crystal  symmetry  system  theory  static relative permittivity
B4P3As  P3m1  +1.2% shear strain between [11-20] and [1-100]  GGA-PBEsol  9.5